Computed values

Within r2SCAN+rVV10, CsThSe₂Cl in No. 11 is found to have a quadrupole coupling size (Th) of 929 MHz, a highest NQR line (Th) of 261 MHz, a field gradient Vzz (Cl) of 2.99 ×10²¹ V/m², a field gradient's asymmetry (Cl) of 0.52, a quadrupole coupling size (Cl) of 5.90 MHz and a highest NQR line (Cl) of 3.08 MHz.

Within r2SCAN, La₂Rh₄AlSi₃ in No. 115 is found to have a colour CIELAB (L*) of 74, a colour CIELAB (a*) of 5, a colour CIELAB (b*) of 2 and a colour CIELAB (C*) of 5.

Ca₂As in No. 139 was studied in r2SCAN+rVV10, where its shear modulus equals 35.4 GPa, its Young's modulus equals 83.0 GPa, its Poisson ratio equals 0.17, its density equals 3.19 g/cm³, its hydrostatic bulk modulus equals 40.9 GPa and its universal anisotropy index equals 0.15.

AgCdGaTe3 in Cm was studied in r2SCAN+rVV10 shifted to the HSE06 gap, where its calculated onset above band gap equals 0.12 eV, its onset of direct absorption at 10 per μm equals 2.28 eV, its direct absorption at 589 nm equals 8.9 per μm and its efficiency of an ideal solar cell 0.5 μm thick by direct absorption equals 22.1 %.

Within r2SCAN, Mg₃AgIn₁₂ in No. 123 is found to have an interband ε2 (3 eV) of 4.3 and an interband ε2 (5 eV) of 1.1.

Ba₂CaAl₂Sb₄ in No. 12 was studied in r2SCAN+rVV10, where its energy of formation equals -0.9 eV/atom.

Within r2SCAN+rVV10, TlAgScCl₆ in No. 5 is found to have a net moment of 0.0 μB/atom.

Within r2SCAN, Sc3AuN in Imma is found to have an elastic constant (C44) of 70.6 GPa, an elastic constant (C55) of 38.2 GPa and an elastic constant (C66) of 76.8 GPa.

Within r2SCAN+rVV10, CsCdPuSe₃ in No. 63 is found to have an electron density of states mass of 4.3 m_e, an effective density of conduction states at 300 K of 2.3e+20 per cm³, a distance to the next conduction band of its spin of 0.07 eV, a distance to the conduction bottom of the other spin of 0.97 eV, a hole mass of 2.3 m_e and a hole density of states mass of 1.7 m_e.

YPtAu₂ in No. 63 was studied in r2SCAN, where its volume equals 20 Å³/atom.

Within r2SCAN, Pd₂Ag₉Au in No. 2 is found to have an electrons per atom (filled shells, Pd 4d) of 9.5, a band centre from the Fermi level (filled shells, Pd 4d) of -2.15 eV, an electrons per atom (filled shells, Ag 4d) of 9.9, a band centre from the Fermi level (filled shells, Ag 4d) of -4.68 eV, an electrons per atom (filled shells, Au 5d) of 9.8 and a band centre from the Fermi level (filled shells, Au 5d) of -4.34 eV.

CaIn in No. 65 was studied in r2SCAN, where its colour CIELAB (L*) equals 80, its colour CIELAB (a*) equals 4, its colour CIELAB (b*) equals 0.00 and its colour CIELAB (C*) equals 4.

Ca₄InSnP₂ in No. 38 was studied in r2SCAN+rVV10, where its reflectance (450 nm) equals 46 %, its reflectance (550 nm) equals 42 %, its reflectance (633 nm) equals 39 % and its reflectance (650 nm) equals 40 %.

Within r2SCAN+rVV10, Cs3Rb2KI6 in C2/m is found to have a field gradient Vzz (Rb) of 0.82 ×10²¹ V/m², a field gradient's asymmetry (Rb) of 0.23, a quadrupole coupling size (Rb) of 2.66 MHz, a highest NQR line (Rb) of 1.34 MHz, a field gradient Vzz (K) of 0.28 ×10²¹ V/m² and a field gradient's asymmetry (K) of 0.14.

Within r2SCAN, Pd₅Pt₄Ga₄ in No. 87 is found to have an energy of formation of -0.6 eV/atom.

TiNbZnSn in Pmmm was studied in r2SCAN, where its field gradient Vzz (Ti) equals 3.91 ×10²¹ V/m², its field gradient's asymmetry (Ti) equals 0.61, its quadrupole coupling size (Ti) equals 23.3 MHz, its highest NQR line (Ti) equals 4.80 MHz, its field gradient Vzz (Nb) equals -5.36 ×10²¹ V/m² and its field gradient's asymmetry (Nb) equals 0.87.